[DFT (LDA)] 5-layer stack of WS2 in AbA CaC AbA CaC AcA stacking, sites lettered from the bottom, anions in capitals (remark: not checked against measurements; the LDA lacks long-range dispersion): interlayer E_bind (per interface) = 12.23 meV/Å^2